Sn3SiGe4 (Cm), neutral Sn-on-Si antisite, under -0.5% of biaxial strain in the (11-20) plane (on the ordered crystal's own axes), 32-atom cell, from the pure elements
functional: DFT (LDA)
remark: doubtful: it includes the strain energy of another functional's geometry
formation energy: -0.57 eV

cadmium dichloride (R3̄m), nanosheet, 3-layer slab
functional: HSE06@PBE
ionization potential: 8.91 eV

In₃PAsSb(112̄0) surface (P3m1), 6.5 Å thick film
functional: HSE03
ionization potential: 5.18 eV

Sr₂HfRuO₆ (strontium hafnium ruthenium oxide) (I4/m)
functional: PBE+rVV10L
formation energy: -2.68 eV per atom